DFT results

- BIrRu$_2$Zr in P4/mmm: r²SCAN magnitude of C$_Q$(Ru) 57.8 MHz, Ru NQR frequency ν$_{NQR}$ (highest line) 15.7 MHz, V$_{zz}$(Ir) -17.2 ×10²¹ V/m², quadrupole asymmetry parameter for iridium 0.00, magnitude of C$_Q$(Ir) 339 MHz, Ir NQR frequency ν$_{NQR}$ (highest line) 169 MHz
- Au$_3$HfMg$_2$ in P4/mmm: r²SCAN magnitude of C$_Q$(Hf) 457 MHz, Hf NQR frequency ν$_{NQR}$ (highest line) 97.9 MHz
- Au$_2$InSr in R$\bar{3}$m: r²SCAN magnitude of C$_Q$(Au) 288 MHz, Au NQR frequency ν$_{NQR}$ (highest line) 144 MHz
- CaAuZn in Pnma: r²SCAN magnitude of C$_Q$(Au) 209 MHz, Au NQR frequency ν$_{NQR}$ (highest line) 105 MHz
- Cs2AuNbS4 in Fddd: r²SCAN+rVV10 magnitude of C$_Q$(Au) 188 MHz, Au NQR frequency ν$_{NQR}$ (highest line) 94.3 MHz
- Y3Mg3CuAuZn in P-6, No. 174: r²SCAN magnitude of C$_Q$(Au) 250 MHz, Au NQR frequency ν$_{NQR}$ (highest line) 125 MHz
- Au$_6$HfPd$_{12}$ in R$\bar{3}$: r²SCAN magnitude of C$_Q$(Au) 21.1 MHz, Au NQR frequency ν$_{NQR}$ (highest line) 11.9 MHz
- Au$_2$BaCaZn$_2$ in P$\bar{3}$m1: r²SCAN magnitude of C$_Q$(Au) 279 MHz, Au NQR frequency ν$_{NQR}$ (highest line) 140 MHz